DFT results

According to SevenNet-0+D3(BJ) (machine-learned potential), Ta3NbO10 [Pm, #6] (remark: doubtful: it relaxed to a cell whose proportions differ from the given one's by over 8%) has an energy of mixing from Ta2O5 and Nb2O5 in the Pbam structure of 0.746 meV/atom.